Simulation summary

Si, S_Si-S_Si associate, net spin 1 μB at charge +1 and 0 μB at charge 0 by HISS (remark: depends on the cell's size; this method missed its lab check) → transition level above valence band (+1/0) 1.32 eV, transition level below conduction band (+1/0) 0.10 eV
an extra Mo atom in amorphous GeSe, mean over cells' lowest sites by r2SCAN+rVV10 on r2SCAN geometries (remark: not checked against measurements; a learned potential made the glass) → transition level above valence band (+2/+1) 0.19 eV, transition level above valence band (+1/0) 0.44 eV
cuprite (Cu2O), Cl_O, net spin 1 μB at charge 0 and 0 μB at charge -1, in a metastable form at charge -1 by DD-r2SCAN (remark: it has rearranged away from the named sites; one charge is never the lowest (negative U)) → transition level above valence band (0/-1) 1.44 eV, transition level below conduction band (0/-1) 0.70 eV
an extra Al atom in amorphous GeSe2, mean over cells' lowest sites by r2SCAN+rVV10 on r2SCAN geometries (remark: not checked against measurements; a learned potential made the glass; the guest binds to a flaw of the glass in some cells; a charge between them is left out, as it didn't stay on the guest; inside a band) → transition level above valence band (+3/+1) -0.47 eV
cubic La2O3, S_O by r2SCAN with HSE06 band edges (remark: r2SCAN misplaces the host's 4f levels; the host's gap may be too narrow; the carriers probably lie mostly on the host's atoms) → transition level above valence band (0/-1) 4.45 eV, transition level below conduction band (0/-1) 0.47 eV
ordered Ga0.25Al0.75P [P-43m, No. 215], Ru_Ga, an ordered alloy by DD-RSH-CAM (remark: less sure for a partly filled d or f shell) → transition level above valence band (+1/0) 1.07 eV, transition level below conduction band (+1/0) 1.39 eV, transition level above valence band (0/-1) 1.75 eV, transition level below conduction band (0/-1) 0.71 eV
4H-SiC [P63mc], O on C's site next to a vacancy of C, on the hexagonal site of C and the quasi-cubic site of C, net spin 1 μB at charge +3 and 0 μB at charge +2 by HSE06 (remark: one charge is never the lowest (negative U); the pair isn't bound at some charges) → transition level above valence band (+3/+2) 0.27 eV, transition level below conduction band (+3/+2) 2.87 eV
an extra Cr atom in hydrogenated amorphous silicon carbonitride (SiCN:H) with 39% H, mean over cells' lowest sites by r²SCAN (remark: not checked against measurements; the glass is a bond-switching model; inside a band) → transition level above valence band (+3/+2) -0.82 eV
β-Si3N4 [P63/m], C on Si's site, net spin 0 μB at charge -2 and 1 μB at charge -3 by HISS (remark: one charge is never the lowest (negative U); this method missed its lab check) → transition level above valence band (-2/-3) 5.88 eV, transition level below conduction band (-2/-3) 0.75 eV
ordered Mg0.5Zn0.5Se [P-4m2, No. 115], Sn_Se, an ordered alloy by DD-RSH-CAM (remark: a charge may not be stable) → transition level above valence band (+3/+2) 1.40 eV, transition level below conduction band (+3/+2) 2.35 eV, transition level above valence band (+2/+1) 1.43 eV, transition level below conduction band (+2/+1) 2.32 eV
substitutional Fe–Te vacancy complex, with Fe at the Mo site, in freestanding monolayer 2H-MoTe2 by HSE06 (remark: the defect holds the carrier little better than the perfect sheet does; such values missed their lab check) → transition level above valence band (-1/-2) 1.63 eV, transition level below conduction band (-1/-2) -0.06 eV, transition level relative to the vacuum level (-1/-2) -3.59 eV
zircon-type ZrSiO4, C_i by HSE06 (remark: a lower state may be missing; the host's gap may be too narrow; this method missed its lab check) → transition level above valence band (-1/-2) 4.47 eV, transition level below conduction band (-1/-2) 1.99 eV
2H-MoSe2 [P6_3/mmc, No. 194], substitutional vanadium on the Mo site by DD-RSH-CAM (remark: not converged with the cell's size; less sure for a partly filled d or f shell; this method missed its lab check) → transition level above valence band (0/-1) 0.29 eV, transition level below conduction band (0/-1) 1.10 eV
GaAs, Mg_Ga-H_i associate, in its lowest form at each charge by HSE06 (remark: the pair may not be bound; one charge would lose its carrier to a band) → transition level above valence band (0/-2) 1.31 eV, pressure coefficient of the transition level's height above the valence band (0/-2) -19 meV/GPa, pressure coefficient of the transition level's depth below the conduction band (0/-2) 137 meV/GPa
ordered Ga0.875Al0.125As [F-43m, No. 216], O_i, an ordered alloy by DD-RSH-CAM (remark: a lower state may be missing; spin-orbit coupling matters here, and is left out; this method missed its lab check) → transition level above valence band (0/-2) 1.38 eV, transition level below conduction band (0/-2) 0.32 eV
luzonite Ga0.75Al0.25As [P-43m, No. 215], Ag_Ga, an ordered alloy by G0W0@r2SCAN + r2SCAN relaxation energies (remark: less sure for a partly filled d or f shell; not converged with the cell's size; not checked against measurements) → transition level above valence band (-1/-2) 0.83 eV